DFT results

Formula  Space group  System  Method  Remark  ²⁵Mg nuclear quadrupole coupling constant [MHz]  Integrated spin magnetization in the atom's Voronoi volume [electrons]
cubic magnesium oxide  Fm-3m  vacancy–hydrogen defect pair (V$_{\mathrm{Mg}}$–H$_{\mathrm{i}}$), charge +1, spin 1, about Cs symmetry, nucleus: Mg with 6 O at 2.00 to 2.23 Å, 4.81 Å from the atom with the most spin  DD-PBE0 on HSE06 geometries  HSE06, which gave the structure, may spread the hole too far  6.00  0.008